Computed values

gas-phase protolysis Ru(CH3)Cp(CO)2 + HI → Ru(CH3)I(CO)2 + CpH by r²SCAN-D4//ωB97X-D3(BJ) (remark: the same calculation in ωB97M-V missed its lab check on transition metals' reaction enthalpies) → ΔH of reaction at 298 K 85.8 kJ mol⁻¹
gas-phase reaction between RhH(CO)4 and SiF2 yielding the insertion product Rh(SiHF2)(CO)4 by ωB97M-V//ωB97X-D3(BJ) (remark: this method missed its lab check on transition metals' reaction enthalpies) → ΔH of reaction at 298 K -173.4 kJ mol⁻¹, Gibbs free energy change for the reaction at 100 °C and 1 bar -110.1 kJ mol⁻¹, Gibbs free energy change for the reaction at 200 °C and 1 bar -92.4 kJ mol⁻¹, Gibbs free energy change for the reaction at 300 °C and 1 bar -74.7 kJ mol⁻¹, Gibbs free energy change for the reaction at 400 °C and 1 bar -57.1 kJ mol⁻¹
Pt(CH3)2(CO)2 + HCOOH → Pt(HCOO)(CH3)(CO)2 + CH4 (gas-phase protonolysis) by PW6B95-D3(BJ)//ωB97X-D3(BJ) (remark: the same calculation in ωB97M-V missed its lab check on transition metals' reaction enthalpies) → ΔH of reaction at 298 K -66.5 kJ mol⁻¹
formation of RuH(dmbd)(PH2)(CO)2 by gas-phase oxidative addition of PH3 to Ru(dmbd)(CO)2, dmbd: 2,3-dimethylbutadiene by r²SCAN-D4//ωB97X-D3(BJ) (remark: the same calculation in ωB97M-V missed its lab check on transition metals' reaction enthalpies; a species has a lower, rearranged form) → ΔH of reaction at 298 K -60.4 kJ mol⁻¹
gas-phase ligand-exchange reaction Co(CH2CHCH2)(CO)3 + SiCl4 → CoCl(CO)3 + SiCl3CH2CHCH2 by ωB97M-V//ωB97X-D3(BJ) (remark: not checked against measurements) → ΔH of reaction at 298 K -14.8 kJ mol⁻¹, Gibbs free energy change for the reaction at 100 °C and 1 bar -40.5 kJ mol⁻¹, Gibbs free energy change for the reaction at 200 °C and 1 bar -46.4 kJ mol⁻¹, Gibbs free energy change for the reaction at 300 °C and 1 bar -52.3 kJ mol⁻¹, Gibbs free energy change for the reaction at 400 °C and 1 bar -58.0 kJ mol⁻¹
Ta(CH3)3Cl2 + N2H4 → Ta(NH2NH)(CH3)2Cl2 + CH4 (gas-phase protonolysis) by PBE0-D3(BJ)//ωB97X-D3(BJ) (remark: the same calculation in ωB97M-V missed its lab check on transition metals' reaction enthalpies) → ΔH of reaction at 298 K -154.6 kJ mol⁻¹
the gas-phase protolysis NiCp(NO) + HI → NiI(NO) + CpH by ωB97M-V//ωB97X-D3(BJ) (remark: this method missed its lab check on transition metals' reaction enthalpies; spin-contaminated) → ΔH of reaction at 298 K 22.0 kJ mol⁻¹, Gibbs free energy change for the reaction at 100 °C and 1 bar 9.0 kJ mol⁻¹, Gibbs free energy change for the reaction at 200 °C and 1 bar 5.8 kJ mol⁻¹, Gibbs free energy change for the reaction at 300 °C and 1 bar 2.7 kJ mol⁻¹, Gibbs free energy change for the reaction at 400 °C and 1 bar -0.2 kJ mol⁻¹
vapor-phase protonolysis of Nb(N(CH3)2)5 with CH3OH, yielding Nb(N(CH3)2)4(CH3O) + HN(CH3)2 by PBE0-D3(BJ)//ωB97X-D3(BJ) (remark: the same calculation in ωB97M-V missed its lab check on transition metals' reaction enthalpies) → ΔH of reaction at 298 K -53.2 kJ mol⁻¹
gas-phase ligand-exchange reaction Co(CH2CHCH2)(CO)3 + Al(C2H5)3 → Co(C2H5)(CO)3 + Al(CH2CHCH2)(C2H5)2 by CCSD(T)//ωB97X-D3(BJ) (remark: not checked against measurements; a large T1 diagnostic) → ΔH of reaction at 298 K 74.5 kJ mol⁻¹
the gas-phase oxidative addition Pt(CH3)2(CO) + CH3CH2I → Pt(C2H5)(CH3)2I(CO) by r²SCAN-D4//ωB97X-D3(BJ) (remark: the same calculation in ωB97M-V missed its lab check on transition metals' reaction enthalpies; the path may end in a higher isomer of the product) → ΔH of reaction at 298 K -88.4 kJ mol⁻¹
gas-phase ligand-exchange reaction SnH3Cl + BH3 → SnH4 + BH2Cl by r²SCAN-D4//ωB97X-D3(BJ) (remark: not checked against measurements) → ΔH of reaction at 298 K -18.5 kJ mol⁻¹
gas-phase ligand-exchange reaction RuF5 + Al(CH3)2Cl → RuClF4 + Al(CH3)2F by PW6B95-D3(BJ)//ωB97X-D3(BJ) (remark: not checked against measurements) → ΔH of reaction at 298 K -90.1 kJ mol⁻¹
SiCl(CH3)2(OH) + H2O → SiCl(CH3)(OH)2 + CH4 (gas-phase protonolysis) by CCSD(T)//ωB97X-D3(BJ) → ΔH of reaction at 298 K -110.3 kJ mol⁻¹
the gas-phase oxidative addition Ni(CO)3 + HF → NiHF(CO)3 by ωB97M-V//ωB97X-D3(BJ) (remark: this method missed its lab check on transition metals' reaction enthalpies; the path may end in a higher isomer of the product) → ΔH of reaction at 298 K 82.6 kJ mol⁻¹, Gibbs free energy change for the reaction at 100 °C and 1 bar 130.6 kJ mol⁻¹, Gibbs free energy change for the reaction at 200 °C and 1 bar 143.9 kJ mol⁻¹, Gibbs free energy change for the reaction at 300 °C and 1 bar 157.2 kJ mol⁻¹, Gibbs free energy change for the reaction at 400 °C and 1 bar 170.4 kJ mol⁻¹
protonolysis reaction Ga(CH3)3 + CH3CH(CH3)OH → Ga(CH3CH(CH3)O)(CH3)2 + CH4 in the gas phase by PW6B95-D3(BJ)//ωB97X-D3(BJ) → ΔH of reaction at 298 K -92.7 kJ mol⁻¹
the gas-phase protolysis HfF4 + (CH3)3CNH2 → Hf((CH3)3CNH)F3 + HF by r²SCAN-D4//ωB97X-D3(BJ) (remark: the same calculation in ωB97M-V missed its lab check on transition metals' reaction enthalpies) → ΔH of reaction at 298 K 101.7 kJ mol⁻¹